Formula	Symmetry	System	Theory	Remark	Result
Y6Si2CI6	C2/m	-	r2SCAN+D3(BJ)	doubtful	me* 0.43 m0
Hf2ZrTiSe8	C2/m	sheet, 2 layers	rev-vdW-DF2	-	conduction band minimum below the vacuum level 5.51 eV